Calculated properties

Within PBE, As₄Ge₃ in #227 is found to have a mass density of 5.317 g/cc, an avg. NN distance r_NN of 2.552 Å, a lattice constant a of 10.89 Å and an average of the 4 shortest interatomic distances from the As site of 2.605 Å. Within PBEsol, DyNaO₈Pd₆ in #200 is found to have a mass density of 8.443 g/cc, an avg. NN distance r_NN of 2.081 Å, a lattice constant a of 5.721 Å and an average of the 8 shortest interatomic distances from the Dy site of 2.400 Å. CaHfAg7Hg3 in Pm was studied in PBEsol, where its mass density equals 11.48 g/cc, its avg. NN distance r_NN equals 2.882 Å, its lattice constant a equals 5.174 Å, its b-axis length equals 4.810 Å, its unit-cell edge length c equals 9.155 Å and its conventional-cell β equals 90.38 °. AgF₂H in #166 was studied in PBEsol, where its mass density equals 4.412 g/cc, its avg. NN distance r_NN equals 1.470 Å, its lattice constant a equals 3.692 Å, its unit-cell edge length c equals 14.05 Å and its average of the 6 shortest interatomic distances from the Ag site equals 2.444 Å. Within rev-vdW-DF2, MoSnTe₄ in #10 is found to have a mass density of 6.986 g/cc, an avg. NN distance r_NN of 2.770 Å, a lattice constant a of 6.143 Å, a b-axis length of 3.699 Å, a unit-cell edge length c of 7.621 Å and a conventional-cell β of 95.59 °. LuO₂STi in #123 was studied in PBE, where its mass density equals 6.630 g/cc, its avg. NN distance r_NN equals 2.184 Å, its lattice constant a equals 3.851 Å, its unit-cell edge length c equals 4.846 Å and its average of the 12 shortest interatomic distances from the Lu site equals 2.971 Å. AlZn in #221 was studied in PBEsol, where its mass density equals 4.919 g/cc, its avg. NN distance r_NN equals 2.726 Å, its lattice constant a equals 3.147 Å and its average of the 8 shortest interatomic distances from the Al site equals 2.726 Å. Within PBE, LaBa2NbO6 in Amm2 is found to have a mass density of 5.428 g/cc, an avg. NN distance r_NN of 2.159 Å, a lattice constant a of 8.352 Å, a b-axis length of 6.533 Å, a unit-cell edge length c of 6.755 Å and an average of the 3 shortest interatomic distances from the Ba site of 2.729 Å. Within PBE, body-centered cubic K is found to have a mass density of 0.881 g/cc, an avg. NN distance r_NN of 4.574 Å, a lattice constant a of 5.281 Å and an average of the 8 shortest interatomic distances from the K site of 4.574 Å. In experiments on K (Im-3m), the density is 0.859 g/cm³ (bcc, 273 K, given as specific gravity) and a = 5.23 Å. antifluorite K₂Se in #225 was studied in LDA, where its mass density equals 2.508 g/cc, its avg. NN distance r_NN equals 3.233 Å, its lattice constant a equals 7.467 Å and its average of the 8 shortest interatomic distances from the Se site equals 3.233 Å. Experiment gives K2Se (Fm-3m) a density of 2.29 g/cm³ and a = 7.691 Å (fluorite or antifluorite). Within PBEsol, AlB2-type B₂Ta is found to have a mass density of 12.39 g/cc, an avg. NN distance r_NN of 1.997 Å, a lattice constant a of 3.088 Å, a unit-cell edge length c of 3.288 Å and an average of the 12 shortest interatomic distances from the Ta site of 2.425 Å. Measurements on B2Ta (P6/mmm) find a density of 12.6 g/cm³ (298 K) and a = 3.088 Å (AlB2 type, X-ray diffraction). Within PBE, ordered FeGa₀.₅Al₀.₅ in #123 is found to have a mass density of 7.211 g/cc, an avg. NN distance r_NN of 2.496 Å, a lattice constant a of 2.889 Å, a unit-cell edge length c of 5.749 Å and an average of the 12 shortest interatomic distances from the Fe site of 2.626 Å. wurtzite AlAs was studied in PBE, where its mass density equals 3.593 g/cc, its avg. NN distance r_NN equals 2.480 Å, its lattice constant a equals 4.045 Å, its unit-cell edge length c equals 6.647 Å and its average of the 4 shortest interatomic distances from the Al site equals 2.482 Å. As measured, AlAs (cubic, F-43m) has a density of 3.76 g/cm³ (300 K). Within rVV10, ReSe₂Te₂W in #156 is found to have a mass density of 9.022 g/cc, an avg. NN distance r_NN of 2.634 Å, a lattice constant a of 3.507 Å, a unit-cell edge length c of 13.54 Å and an average of the 6 shortest interatomic distances from the Re site of 2.646 Å. Within r²SCAN, Al₂CCdSi in #156 (at 3 GPa) is found to have a mass density of 4.062 g/cc, an avg. NN distance r_NN of 2.268 Å and an average of the 9 shortest interatomic distances from the Cd site of 3.175 Å. Within PBE, B2 AuMg in #221 (+2.4% uniaxial strain along [001]) is found to have a mass density of 10.15 g/cc, an avg. NN distance r_NN of 2.866 Å, a smallest first-neighbour distance of gold of 2.866 Å, a longest center-to-vertex distance in the Au coordination polyhedron of 2.866 Å and a mean transverse normal strain of -0.957 %.